First-principles data

Within r²SCAN + T-matrix and Boltzmann transport, a Ta-on-Al substitution (Ta_Al) in sapphire (aluminum(III) oxide) (neutral defect with 2 unpaired electrons, concentration 1 × 10²⁰ cm⁻³) (remark: this method missed its lab check; leaves out scattering by the defect's spin or reorientation) is found to have an average phonon-defect scattering rate at 2 THz of 8.1 ns⁻¹, an average phonon-defect scattering rate at 3 THz of 160 ns⁻¹, an average phonon-defect scattering rate at 4 THz of 540 ns⁻¹, an average phonon-defect scattering rate at 6 THz of 190 ns⁻¹, an average phonon-defect scattering rate at 8 THz of 140 ns⁻¹ and an average phonon-defect scattering rate at 12 THz of 160 ns⁻¹. Within r²SCAN + T-matrix and Boltzmann transport, a Re-on-C substitution (Re_C) in 4H-carborundum (4H phase, quasicubic C site, +1 charge state, spin moment 2 μB, Re displaced from the lattice site, without scattering by free carriers, defect density 1e20 cm⁻³) (remark: this method missed its lab check on dopants that give free carriers; the defect's scattering is probably a little low; leaves out scattering by the defect's spin or reorientation) is found to have an average phonon-defect scattering rate at 2 THz of 6.3 ns⁻¹, an average phonon-defect scattering rate at 3 THz of 290 ns⁻¹, an average phonon-defect scattering rate at 4 THz of 490 ns⁻¹, an average phonon-defect scattering rate at 6 THz of 76 ns⁻¹, an average phonon-defect scattering rate at 8 THz of 170 ns⁻¹ and an average phonon-defect scattering rate at 12 THz of 160 ns⁻¹. Within HSE06 (partly with r²SCAN force constants) + T-matrix and Boltzmann transport, a W-on-Ga substitution (W_Ga) in beta-gallium sesquioxide in C2/m (Ga(oct) site, q = +2, 1 unpaired electron, phonon scattering by free carriers omitted, 1×10^20 cm^-3 defects) (remark: the same calculation in r2SCAN missed its lab check on dopants that give free carriers; the defect's scattering is probably a little low; leaves out scattering by the defect's spin or reorientation; the longest shear waves are probably too slow) is found to have an average phonon-defect scattering rate at 1 THz of 0.57 ns⁻¹. Within PBEsol (partly with r²SCAN force constants) + T-matrix and Boltzmann transport, a K-on-In substitution (K_In) in ZnInGaO4 (IGZO) in R3m (ordered approximant, net defect charge -2 e, 1×10²⁶ defects/m³, e-ph scattering omitted) (remark: the same calculation in r2SCAN missed its lab check on dopants that give free carriers; the defect's scattering is probably a little low; the real, disordered material conducts heat much less well) is found to have an average phonon-defect scattering rate at 0.5 THz of 0.038 ns⁻¹, an average phonon-defect scattering rate at 1 THz of 0.51 ns⁻¹, an average phonon-defect scattering rate at 1.5 THz of 2.3 ns⁻¹, an average phonon-defect scattering rate at 2 THz of 16 ns⁻¹, an average phonon-defect scattering rate at 3 THz of 43 ns⁻¹ and an average phonon-defect scattering rate at 4 THz of 48 ns⁻¹. Within HSE06 (partly with r²SCAN force constants) + T-matrix and Boltzmann transport, Cl on P's site in zinc-blende InP in F-43m (neutral, Cl relaxed off the site, like an interstitial beside a vacancy, 1e20 defects/cm³) (remark: the same calculation in r2SCAN missed its lab check; rough, as an atom is too loosely held to be harmonic) is found to have an average phonon-defect scattering rate at 0.5 THz of 0.97 ns⁻¹, an average phonon-defect scattering rate at 1 THz of 98 ns⁻¹, an average phonon-defect scattering rate at 1.5 THz of 140 ns⁻¹, an average phonon-defect scattering rate at 2 THz of 68 ns⁻¹ and an average phonon-defect scattering rate at 3 THz of 64 ns⁻¹. A H-on-P substitution (H_P) in cubic boron monophosphide (1×10²⁰ defects per cm³ in the -1 charge state, 1 unpaired spin each, H displaced from the lattice site, without phonon-carrier scattering) was studied in r²SCAN + T-matrix and Boltzmann transport (remark: this method missed its lab check on dopants that give free carriers; leaves out scattering by the defect's spin or reorientation), where its average phonon-defect scattering rate at 1.5 THz equals 0.23 ns⁻¹, its average phonon-defect scattering rate at 2 THz equals 0.75 ns⁻¹, its average phonon-defect scattering rate at 3 THz equals 4.1 ns⁻¹, its average phonon-defect scattering rate at 4 THz equals 15 ns⁻¹, its average phonon-defect scattering rate at 6 THz equals 96 ns⁻¹ and its average phonon-defect scattering rate at 8 THz equals 140 ns⁻¹. Within r²SCAN + T-matrix and Boltzmann transport, substitutional Fe (Fe_C) in C (carbon) in Fd-3m (q = +1, S = 1/2, n_def = 1 × 10²⁰ cm⁻³, no scattering by free electrons or holes) (remark: this method missed its lab check on dopants that give free carriers; leaves out scattering by the defect's spin or reorientation) is found to have an average phonon-defect scattering rate at 4 THz of 1.6 ns⁻¹, an average phonon-defect scattering rate at 6 THz of 43 ns⁻¹, an average phonon-defect scattering rate at 8 THz of 440 ns⁻¹, an average phonon-defect scattering rate at 12 THz of 56 ns⁻¹, an average phonon-defect scattering rate at 16 THz of 110 ns⁻¹ and an average phonon-defect scattering rate at 24 THz of 100 ns⁻¹. A Ga-on-Si substitution (Ga_Si) in β-trisilicon tetranitride (neutral charge state, 1 unpaired electron, defect concentration 1 × 10²⁰ cm⁻³) was studied in r²SCAN + T-matrix and Boltzmann transport (remark: this method missed its lab check; leaves out scattering by the defect's spin or reorientation; this method makes the pure crystal's conductivity far too high; sensitive to a small gap between the defect's levels), where its average phonon-defect scattering rate at 2 THz equals 1.5 ns⁻¹, its average phonon-defect scattering rate at 3 THz equals 24 ns⁻¹, its average phonon-defect scattering rate at 4 THz equals 75 ns⁻¹, its average phonon-defect scattering rate at 6 THz equals 230 ns⁻¹, its average phonon-defect scattering rate at 8 THz equals 180 ns⁻¹ and its average phonon-defect scattering rate at 12 THz equals 140 ns⁻¹.